With transition-state theory on r²SCAN+rVV10, we obtain for the reaction O-Fe(C5H5)* + NH3 → O-Fe(NH2)* + CpH (co-reactant's ligand exchange; following O-H* + FeCp2 → O-Fe(C5H5)* + CpH; the grafted Fe is bonded to one O and one OH of the surface) on α-cristobalite SiO2(101) with 4.9 single silanols per nm² (1.63 nm² cell) (remark: this method missed its lab check on barriers; a lower path may exist; the products lie above the transition state) a log10 of the rate constant in s⁻¹ from the adsorbed state at 400 °C of 2.1.
Calculations on Ca on Ga's site next to a vacancy of Ga in β-Ga2O3 (space group C2/m) (on the Ga site with 4 O neighbours at a mean 1.84 Å and the Ga site with 6 O neighbours at a mean 2.00 Å, net spin 0 μB at charge -2 and 1 μB at charge -3, in a metastable form at charge -2) with HISS (remark: one charge is never the lowest (negative U); may be a broken-symmetry spin state; the pair isn't bound at some charges; an unsure charge correction; the host also self-traps holes; such values missed their lab check) yield a vertical emission energy for radiative capture of a hole by the defect in charge state -3 of 0.87 eV and a vertical valence-band-to-defect transition energy, initial charge -2 of 3.82 eV.